Crystal, Case, Method, Remark, Result
pristine Ru(0001), "C atom (in C9H10O3Ru; bonded to 2 H and C, and to 3 Ru of the surface) of reacted tricarbonyl(2,3-dimethylbutadiene)ruthenium (split into C8H10O2Ru (on Ru) and CO (on Ru)), 0.99 nm⁻² coverage", r2SCAN+rVV10, other products may be lower, shortest C-H bond distance 1.12 Å; longest C–H bond length 1.15 Å; interatomic distance between bonded C atoms 1.46 Å; distance from C to the nearest surface Ru atom 2.18 Å; longest C–Ru(surf) bond length 2.41 Å; vertical position with respect to the top non-H surface atom prior to adsorption 1.7 Å
pristine Al(111), "C atom (in C3H9Si; bonded to 3 H and Si; one of 3 alike) of the adsorbed product of the step SiMe3(NMe2) → SiMe3* + NMe2*, 0.91 nm⁻² coverage", r2SCAN+rVV10, the product may have lower forms, shortest C-H bond distance 1.09 Å; longest C–H bond length 1.10 Å; d_C-Si 1.88 Å; vertical position with respect to the top non-H surface atom prior to adsorption 3.6 Å
"SiO₂ (amorphous, dried, strained and exposed Si, free OH: 1.4/nm²)", "C atom (bonded to 2 H, C and Ru, and to Si of the surface) of intact adsorbed (2,4-dimethylpentadienyl)(ethylcyclopentadienyl)ruthenium, 0.69 nm⁻² coverage", r2SCAN+rVV10, "one small patch, and a learned potential made the glass; the surface is metastable, as it has a lower form", shortest C-H bond distance 1.09 Å; longest C–H bond length 1.15 Å; interatomic distance between bonded C atoms 1.46 Å; d_C-Ru 2.32 Å; C(adsorbate)-Si(surface) bond distance 1.96 Å; vertical position with respect to the top non-H surface atom prior to adsorption 0.3 Å
amorphous HfO₂ surface with OH at an areal density of 6.7 nm⁻², "C atom (bonded to 3 H and Al; C-Al 1.95 Å) of intact adsorbed AlMe2Cl, 0.84 nm⁻² coverage", r2SCAN+rVV10, "one small patch, and a learned potential made the glass", shortest C-H bond distance 1.09 Å; longest C–H bond length 1.10 Å; vertical position with respect to the top non-H surface atom prior to adsorption 1.9 Å
bare MgO(100), "C atom (in C2H6N; bonded to 3 H and N; one of 2 alike) of the adsorbed product of the step SiMe3(NMe2) → SiMe3* + NMe2*, coverage 0.71 per nm²", r2SCAN+rVV10, the product may have lower forms, shortest C-H bond distance 1.09 Å; longest C–H bond length 1.12 Å; d_C-N 1.44 Å; vertical position with respect to the top non-H surface atom prior to adsorption 2.8 Å
clean RuAl(110), "C atom (bonded to 3 H and N; one of 4 alike) of intact adsorbed SiH2(NMe2)2, 1.00 nm⁻² coverage", r2SCAN+rVV10, "at best metastable, as a reacted form is lower", shortest C-H bond distance 1.09 Å; longest C–H bond length 1.10 Å; d_C-N 1.46 Å; vertical position with respect to the top non-H surface atom prior to adsorption 2.9 Å
gaseous (di-sec-butylamino)silane (SiH3(NsBu2)), "C atom (bonded to 2 H and 2 C; one of 2 alike), isolated molecule", r2SCAN+rVV10, -, shortest C-H bond distance 1.09 Å; longest C–H bond length 1.10 Å; length of the shortest carbon–carbon bond 1.52 Å; length of the longest carbon–carbon bond 1.53 Å
pristine C54 TiSi₂(001), "C atom (in C2H5; bonded to 2 H and C, and to Si of the surface) of reacted GaEt3 (split into C4H10Ga (on Si and Ti) and C2H5 (on Si and Ti)), 0.64 nm⁻² coverage", r2SCAN+rVV10, "the thin slab distorts; the surface is metastable, as it has a lower form; other products may be lower", shortest C-H bond distance 1.09 Å; longest C–H bond length 1.10 Å; interatomic distance between bonded C atoms 1.53 Å; C(adsorbate)-Si(surface) bond distance 1.95 Å; vertical position with respect to the top non-H surface atom prior to adsorption 2.2 Å
"O-covered Ir(111) (0.25 ML, fcc sites, 2×2)", "C atom (in C2H5; bonded to 2 H and C, and to O of the surface) of reacted GaEt3 (split into C2H5Ga (on Ir and O), C2H5 (on O) and C2H5 (on Ir)), 0.98 nm⁻² coverage", r2SCAN+rVV10, other products may be lower, shortest C-H bond distance 1.10 Å; longest C–H bond length 1.11 Å; interatomic distance between bonded C atoms 1.51 Å; C(adsorbate)-O(surface) bond distance 1.43 Å; vertical position with respect to the top non-H surface atom prior to adsorption 1.8 Å
β-Si3N4(0001) with 6.0 NH2 and 6.0 NH per nm², "C atom (in C6H16HfN2; bonded to 2 H, N and C; one of 2 alike) of the adsorbed product of the step N-H* + N-Hf(NEtMe)3* → (N)2Hf(NEtMe)2* + HNEtMe (earlier: Hf(NEtMe)4 binds at N-H and loses NEtMe as HNEtMe), coverage 0.67 per nm²", r2SCAN+rVV10, the product may have lower forms, shortest C-H bond distance 1.09 Å; longest C–H bond length 1.10 Å; d_C-N 1.45 Å; interatomic distance between bonded C atoms 1.53 Å; vertical position with respect to the top non-H surface atom prior to adsorption 2.2 Å
"dimerized Si(100) (2×1) fully covered by OH/H pairs, one per dimer, with the OH groups in line along one side of the row", "C atom (in C2H4O2; bonded to 3 H and C) of reacted acetic acid (inserted into a surface Si-Si bond), 0.85 nm⁻² coverage", r2SCAN+rVV10, other products may be lower, shortest C-H bond distance 1.09 Å; longest C–H bond length 1.10 Å; interatomic distance between bonded C atoms 1.52 Å; vertical position with respect to the top non-H surface atom prior to adsorption 1.3 Å
pristine Co(0001), "C atom (in C4H10Ga; bonded to 2 H, C and Ga; one of 2 alike) of reacted GaEt3 (split into C4H10Ga (on Co) and C2H5 (on Co)), 1.19 nm⁻² coverage", r2SCAN+rVV10, other products may be lower, shortest C-H bond distance 1.09 Å; longest C–H bond length 1.10 Å; interatomic distance between bonded C atoms 1.53 Å; d_C-Ga 2.01 Å; vertical position with respect to the top non-H surface atom prior to adsorption 3.2 Å
"hydroxylated wurtzite ZnO(0001), with 5.6 bridging OH per nm²", "C atom (bonded to 3 H and O) of intact adsorbed MeOH, coverage 0.92 per nm²", r2SCAN+rVV10, the slab has an unscreened polarization field; a bond of the surface opens, shortest C-H bond distance 1.09 Å; longest C–H bond length 1.10 Å; d_C-O 1.42 Å; vertical position with respect to the top non-H surface atom prior to adsorption 1.5 Å
clean AlN(101̄0), "C atom (in CH3; bonded to 3 H, and to Al of the surface) of reacted SiMe3(NMe2) (split into C4H12NSi (on Al and N) and CH3 (on Al)), 1.08 nm⁻² coverage", r2SCAN+rVV10, other products may be lower, shortest C-H bond distance 1.09 Å; longest C–H bond length 1.10 Å; C(adsorbate)-Al(surface) bond distance 1.99 Å; vertical position with respect to the top non-H surface atom prior to adsorption 2.0 Å
pristine W(110), "C atom (in CH3; bonded to 3 H, and to 3 W of the surface; one of 2 alike) of reacted GaMe3 (split into CH3Ga (on W) and 2 × CH3 (on W)), 0.88 nm⁻² coverage", r2SCAN+rVV10, other products may be lower, shortest C-H bond distance 1.11 Å; longest C–H bond length 1.12 Å; distance from C to the nearest surface W atom 2.24 Å; longest C–W(surf) bond length 2.46 Å; vertical position with respect to the top non-H surface atom prior to adsorption 1.7 Å
hydroxylated (1̄11) face of monoclinic-phase ZrO₂ bearing 4.5 bridging OH groups per square nanometer, "C atom (in C5H7O2; bonded to 3 H and C; one of 2 alike) of reacted acetylacetone (enol) (split into C5H7O2 (on Zr) and H (on O)), 0.75 nm⁻² coverage", r2SCAN+rVV10, other products may be lower, shortest C-H bond distance 1.09 Å; longest C–H bond length 1.10 Å; interatomic distance between bonded C atoms 1.50 Å; vertical position with respect to the top non-H surface atom prior to adsorption 1.5 Å
amorphous Al₂O₃ surface with OH at an areal density of 7.2 nm⁻², "C atom (in C12H33HfN4; bonded to 2 H, N and C; C-N 1.48 Å, C-C 1.52 Å) of reacted Hf(NEtMe)4 (turned into C12H33HfN4 (with H from the slab, on O)), 0.45 nm⁻² coverage", r2SCAN+rVV10, "one small patch, and a learned potential made the glass; the surface is metastable, as it has a lower form; other products may be lower", shortest C-H bond distance 1.09 Å; longest C–H bond length 1.10 Å; vertical position with respect to the top non-H surface atom prior to adsorption 0.8 Å
gaseous (diethylamino)silane (SiH3(NEt2)), "C atom (bonded to 2 H, N and C; one of 2 alike), one molecule in free space", r2SCAN+rVV10, -, shortest C-H bond distance 1.09 Å; longest C–H bond length 1.10 Å; d_C-N 1.46 Å; interatomic distance between bonded C atoms 1.53 Å
"clean (010)-oriented NiSi surface (Pnma convention, b shorter than a and c)", "C atom (in C2H5Zn; bonded to 3 H and C) of reacted ZnEt2 (split into C2H5Zn (on Ni and Si) and C2H5 (on Si)), 0.44 nm⁻² coverage", r2SCAN+rVV10, "the thin slab distorts; the surface is metastable, as it has a lower form; other products may be lower", shortest C-H bond distance 1.09 Å; longest C–H bond length 1.10 Å; interatomic distance between bonded C atoms 1.52 Å; vertical position with respect to the top non-H surface atom prior to adsorption 3.2 Å
gaseous tris(dimethylamido)aluminium dimer ([Al(NMe2)3]2), "C atom (bonded to 3 H and N; C-N 1.44 Å; one of 8 alike), one molecule in free space", r2SCAN+rVV10, -, shortest C-H bond distance 1.09 Å; longest C–H bond length 1.10 Å
pristine Mo(110), "C atom (bonded to 2 H, C and Al, and to Mo of the surface; one of 3 alike) of intact adsorbed AlEt3, 0.89 nm⁻² coverage", r2SCAN+rVV10, "at best metastable, as a reacted form is lower", shortest C-H bond distance 1.10 Å; longest C–H bond length 1.14 Å; interatomic distance between bonded C atoms 1.53 Å; d_C-Al 2.02 Å; C(adsorbate)-Mo(surface) bond distance 2.61 Å; vertical position with respect to the top non-H surface atom prior to adsorption 2.7 Å
bare Rh(111), "C atom (bonded to 2 H, O and C) of intact adsorbed EtOH, coverage 1.01 per nm²", r2SCAN+rVV10, -, shortest C-H bond distance 1.09 Å; longest C–H bond length 1.10 Å; d_C-O 1.45 Å; interatomic distance between bonded C atoms 1.50 Å; vertical position with respect to the top non-H surface atom prior to adsorption 3.1 Å
pristine Cu(111), "C atom (bonded to 3 H and Si; one of 3 alike) of intact adsorbed SiMe3Cl, 1.14 nm⁻² coverage", r2SCAN+rVV10, -, shortest C-H bond distance 1.09 Å; longest C–H bond length 1.10 Å; d_C-Si 1.85 Å; vertical position with respect to the top non-H surface atom prior to adsorption 3.5 Å
"gaseous (2,4-dimethylpentadienyl)(ethylcyclopentadienyl)ruthenium (Ru(EtCp)(dmpd))", "C atom (bonded to 2 H and 2 C), one molecule in free space", r2SCAN+rVV10, -, shortest C-H bond distance 1.09 Å; longest C–H bond length 1.10 Å; length of the shortest carbon–carbon bond 1.50 Å; length of the longest carbon–carbon bond 1.52 Å